Computed values

Task: estimate the PBEsol on HSE06 geometries result for interstitial Pt in α-quartz SiO2 (P3221) (charge -1, spin 1/2, about C1 symmetry, nucleus: O with 2 Si at 1.61 to 1.72 Å, 2.84 Å from the atom with the most spin) (remark: this charge is never the stable one).
Answer: isotropic ¹⁷O hyperfine coupling a -16.1 MHz, axial ¹⁷O hyperfine coupling b (A∥ = a + 2b) -7.55 MHz, quadrupole coupling eQVzz/h of ¹⁷O -3.86 MHz and net spin on the atom (in its Voronoi cell) 0.046 electrons

Q: What does r2SCAN on HSE06 geometries give for Co replacing Hf (CoHf) in monoclinic HfO$_{2}$ (charge -1, spin 2, about C1 symmetry, nucleus: O with 1 Co at 2.02 Å and 2 Hf at 2.02 to 2.03 Å, 2.02 Å from the atom with the most spin) (remark: in a test radical the isotropic part was over 25% off the all-electron value)?
A: The isotropic ¹⁷O hyperfine coupling a is -16.2 MHz and the axial ¹⁷O hyperfine coupling b (A∥ = a + 2b) is -5.87 MHz.

Q: What does HSE give for Sn replacing Al (SnAl) in alpha-Al$_{2}$O$_{3}$ (charge 0, spin 1/2, about C3 symmetry, nucleus: O with 4 Al at 1.86 to 2.01 Å, 3.2 Å from the atom with the most spin, mean of 3 alike) (remark: this charge is never the stable one)?
A: The isotropic ¹⁷O hyperfine coupling a is -7.35 MHz, the axial ¹⁷O hyperfine coupling b (A∥ = a + 2b) is -1.00 MHz, the quadrupole coupling eQVzz/h of ¹⁷O is 2.18 MHz, the field-gradient asymmetry η is 0.41, the net spin on the atom (in its Voronoi cell) is 0.013 electrons and the net s spin on the atom (in its PAW sphere) is 0.001 electrons.